ilmenite KSbO3 was studied in r2SCAN, where its ΔH_f equals -1.78 eV per atom.
Within r2SCAN, MgSrH4 (Cmc2_1, orthorhombic) is found to have a ΔH_f of -0.49 eV per atom.
Within r2SCAN, Be13Zr (Fm-3c, cubic) is found to have a ΔH_f of -0.21 eV per atom.
Within r2SCAN, Rh2HfSc (Fm-3m, cubic) is found to have a ΔH_f of -1.00 eV per atom.
Within r2SCAN+U, VNiO3 (P-1, triclinic) is found to have a ΔH_f of -1.98 eV per atom.
ScFeLi2Si4O12 (C2, monoclinic) was studied in r2SCAN+U, where its ΔH_f equals -2.97 eV per atom.
Within r2SCAN, pyrochlore Hf2Ho2O7 is found to have a ΔH_f of -3.85 eV per atom.
TaCrBa2O6 (P6_3/mmc, hexagonal) was studied in r2SCAN+U, where its ΔH_f equals -3.18 eV per atom.
Y2EuO4 (Fd-3m, cubic) was studied in r2SCAN, where its ΔH_f equals -3.61 eV per atom.
spinel Cr2CuTe4 was studied in r2SCAN, where its ΔH_f equals -0.40 eV per atom.
Within r2SCAN, scheelite-type VYO4 is found to have a ΔH_f of -3.27 eV per atom.
Within r2SCAN, chalcopyrite LiGaTe2 (I-42d) is found to have a ΔH_f of -0.74 eV per atom.
Ti5CN4 (R-3m) was studied in r2SCAN, where its ΔH_f equals -1.76 eV per atom.
ScTbTe (P4/nmm, tetragonal) was studied in PBEsol, where its ΔH_f equals -0.96 eV per atom.
Cd2HgSe3 (Imm2, orthorhombic) was studied in r2SCAN+rVV10, where its ΔH_f equals -0.56 eV per atom.
Rh6NbZr (P6_3/mmc, hexagonal) was studied in r2SCAN, where its ΔH_f equals -0.65 eV per atom.